First-principles data

At the r2SCAN on HSE06 geometries level, Ag substituting for Si in alpha-quartz SiO₂ [P3₂21, No. 154] (charge +1, spin 1, about C1 symmetry, nucleus: Si with 4 O at 1.59 to 1.70 Å, 1.7 Å from the atom with the most spin, mean of 2 alike) (remark: a lower, rearranged state exists; may be spin-contaminated) shows a ∫(ρ↑ − ρ↓) dV over the atom's Voronoi cell of -0.011 electrons. According to r2SCAN molecular dynamics, the recoil ejection of Hf from the surface of monoclinic HfO₂(001) fluorinated with 7.6 bridging F/nm² (kick along the outward normal to the Hf atom, which has 4 Hf-O and 2 Hf-F bonds to the surface and lies 1.13 Å below the highest atom, 1.06 nm² cell at 0 K, one trajectory after a recoil of 17.35 eV, the departing fragment being the kicked atoms with any ligands that hung on them, less any that have broken away) (remark: may be off, as the trajectory didn't conserve energy well) has a KE_⊥ of the departing fragment at 13.72 fs of 14.71 eV, a KE_⊥ of the departing fragment at 25.44 fs of 12.10 eV, a KE_⊥ of the departing fragment at 41.09 fs of 9.49 eV, a KE_⊥ of the departing fragment at 58.63 fs of 7.22 eV, a KE_⊥ of the departing fragment at 76.63 fs of 4.49 eV and a KE_⊥ of the departing fragment at 103.55 fs of 2.30 eV.